First-principles data

Y₆Bi₂As₃Te [#12] was studied in r2SCAN+rVV10, where its spectral reflectance R(λ) at 450 nm equals 37 %, its spectral reflectance R(λ) at 550 nm equals 34 %, its spectral reflectance R(λ) at 633 nm equals 35 % and its spectral reflectance R(λ) at 650 nm equals 35 %.
Within r²SCAN, MgCu₃Zn₃ [#176] is found to have a spectral reflectance R(λ) at 450 nm of 54 %, a spectral reflectance R(λ) at 550 nm of 52 %, a spectral reflectance R(λ) at 633 nm of 81 % and a spectral reflectance R(λ) at 650 nm of 82 %.
Within r²SCAN, URuSb2 [P4/nmm] is found to have a spectral reflectance R(λ) at 450 nm of 51 %, a spectral reflectance R(λ) at 550 nm of 55 %, a spectral reflectance R(λ) at 633 nm of 58 % and a spectral reflectance R(λ) at 650 nm of 58 %.
Within r²SCAN, W₂Ni₃Ir₄ [#12] is found to have a spectral reflectance R(λ) at 450 nm of 61 %, a spectral reflectance R(λ) at 550 nm of 58 %, a spectral reflectance R(λ) at 633 nm of 59 % and a spectral reflectance R(λ) at 650 nm of 59 %.
YbB₁₂ [#225] was studied in r²SCAN, where its spectral reflectance R(λ) at 450 nm equals 32 %, its spectral reflectance R(λ) at 550 nm equals 34 %, its spectral reflectance R(λ) at 633 nm equals 36 % and its spectral reflectance R(λ) at 650 nm equals 36 %.
Within r2SCAN+rVV10, LaAc₂ThP₄ [#10] is found to have a spectral reflectance R(λ) at 450 nm of 29 %, a spectral reflectance R(λ) at 550 nm of 31 %, a spectral reflectance R(λ) at 633 nm of 32 % and a spectral reflectance R(λ) at 650 nm of 31 %.
Within r²SCAN, Ag4Au4In [I4/mmm] is found to have a spectral reflectance R(λ) at 450 nm of 58 %, a spectral reflectance R(λ) at 550 nm of 76 %, a spectral reflectance R(λ) at 633 nm of 87 % and a spectral reflectance R(λ) at 650 nm of 88 %.
FeCo₂Ir [#225] was studied in r²SCAN, where its spectral reflectance R(λ) at 450 nm equals 56 %, its spectral reflectance R(λ) at 550 nm equals 57 %, its spectral reflectance R(λ) at 633 nm equals 58 % and its spectral reflectance R(λ) at 650 nm equals 58 %.